DFT results

## nickel gold indium antimonide Ni$_2$AuInSb (#156), neutral antimony vacancy defect (Vac$_\text{Sb}$), supercell size: 45 atoms
BLYP results
electronic density of states near the Fermi level (within about 0.4 eV): 0.504 states/eV per atom

## La-Rh-Cu compound LaRh$_2$Cu$_4$ (#139), neutral lanthanum vacancy defect (Vac$_\text{La}$), supercell size: 28 atoms
HSE12 results
remark: doubtful: the cells may be in different spin or electronic states, so their differences needn't come from the stated change
electronic density of states near the Fermi level (within about 0.4 eV): 0.392 states/eV per atom

## hafnium tantalum titanium selenide HfTaTi$_2$Se$_8$ (#12)
SOGGA results
electronic density of states near the Fermi level (within about 0.4 eV): 0.439 states/eV per atom

## Ba-Ir-Sn compound BaIr$_2$Sn$_2$ (#67), nickel-on-iridium substitution (Ni$_\text{Ir}$) (4-fold site), substituted fraction x = 1/12
SG4 results
electronic density of states near the Fermi level (within about 0.4 eV): 0.634 states/eV per atom

## barium gold zinc phosphide Ba$_3$Au$_2$Zn$_2$P$_4$ (#164), gallium-on-zinc substitution (Ga$_\text{Zn}$), substituted fraction x = 1/8
WC results
electronic density of states near the Fermi level (within about 0.4 eV): 0.218 states/eV per atom

## Sn4Ge3Si5 (Pmm2), neutral Ge-on-Sn antisite (site 2 of 4), 24-atom cell
DFT-PBEsol results
electronic density of states near the Fermi level (within about 0.4 eV): 0.107 states/eV per atom

## HfTiNi$_2$Cu$_2$Ga$_2$ (#115), neutral hafnium vacancy defect (Vac$_\text{Hf}$), supercell size: 32 atoms
DFT-PBEsol results
electronic density of states near the Fermi level (within about 0.4 eV): 0.518 states/eV per atom

## HfZr5In6 (Immm), Sc substituting for Zr (site 3 of 3), 1 in 15
DFT-PBEsol results
electronic density of states near the Fermi level (within about 0.4 eV): 0.689 states/eV per atom

## tantalum niobium nitride Ta$_6$NbN$_7$ (#38)
DFT (r2SCAN) results
electronic density of states near the Fermi level (within about 0.4 eV): 0.045 states/eV per atom

## Mn-Ni compound MnNi$_3$ (#194)
DFT-PBEsol results
electronic density of states near the Fermi level (within about 0.4 eV): 1.296 states/eV per atom
spin polarisation in the vicinity of the Fermi level: 15.44 %
maximum site-projected spin moment: 2.907 μB
experiment: MnNi3 (Pm-3m): ordered moment 3.2 μB (for Mn, ordered alloy)

## Mg9LaSc2 (C2/m)
hybrid DFT (HSE06) results
electronic density of states near the Fermi level (within about 0.4 eV): 0.678 states/eV per atom

## Mg-Mn-Pd compound MgMn$_2$Pd$_5$ (#139), neutral palladium vacancy defect (Vac$_\text{Pd}$) (next to 2 Mg, 4 Mn and 6 Pd), supercell size: 32 atoms
r2SCAN+rVV10 results
electronic density of states near the Fermi level (within about 0.4 eV): 0.320 states/eV per atom
net magnetic moment of the simulation cell (spin only): 0.068 μB
maximum site-projected spin moment: 4.238 μB

## yttrium ruthenium silver carbide Y$_2$RuAgC (#123)
DFT (r2SCAN) results
electronic density of states near the Fermi level (within about 0.4 eV): 0.435 states/eV per atom

## zirconium titanium gallium carbide Zr$_2$TiGaC (#63)
DFT-PBEsol results
electronic density of states near the Fermi level (within about 0.4 eV): 0.747 states/eV per atom
highest zone-center phonon frequency of the computed cell: 605.6 cm⁻¹
enthalpy of mixing ΔH$_{mix}$ from the Cmcm end members Ti$_3$GaC and Zr$_3$GaC: 42.17 meV per atom

## Ti-Co-Al compound TiCo$_2$Al$_3$ (#123)
r2SCAN+SOC results
electronic density of states near the Fermi level (within about 0.4 eV): 0.544 states/eV per atom

## W2MoVS8 (Imm2), As substituting for S (site 3 of 4), 1 in 16
DFT (LDA) results
electronic density of states near the Fermi level (within about 0.4 eV): 0.444 states/eV per atom

## TiPt3Se8 (P-3m1), neutral Se-on-Pt antisite (site 2 of 2), 36-atom cell
rVV10 results
electronic density of states near the Fermi level (within about 0.4 eV): 0.341 states/eV per atom

## Ti-V-Mn compound TiV$_2$Mn (#71), neutral antisite vanadium on the manganese sublattice, supercell size: 36 atoms
DFT-PBEsol results
electronic density of states near the Fermi level (within about 0.4 eV): 1.083 states/eV per atom

## barium magnesium aluminum silicide BaMgAl$_2$Si (#44), neutral barium vacancy defect (Vac$_\text{Ba}$), supercell size: 25 atoms
HISS results
electronic density of states near the Fermi level (within about 0.4 eV): 0.221 states/eV per atom

## Nb-V-Al compound Nb$_2$V$_3$Al (#166)
DFT (LDA) results
electronic density of states near the Fermi level (within about 0.4 eV): 1.102 states/eV per atom

## lanthanum palladium silicide LaPdSi (#194), aluminum-on-silicon substitution (Al$_\text{Si}$), substituted fraction x = 1/8
hybrid DFT (HSE06) results
electronic density of states near the Fermi level (within about 0.4 eV): 0.552 states/eV per atom

## strontium platinum phosphide SrPt$_3$P (#12), palladium-on-platinum substitution (Pd$_\text{Pt}$) (12-fold site), substituted fraction x = 1/18
r2SCAN+SOC results
electronic density of states near the Fermi level (within about 0.4 eV): 0.376 states/eV per atom

## Y2Au (Pnma)
DFT (r2SCAN) results
electronic density of states near the Fermi level (within about 0.4 eV): 0.793 states/eV per atom

## indium tin antimonide InSnSb (#156), magnesium-on-indium substitution (Mg$_\text{In}$), substituted fraction x = 1/9
DFT (r2SCAN) results
electronic density of states near the Fermi level (within about 0.4 eV): 0.420 states/eV per atom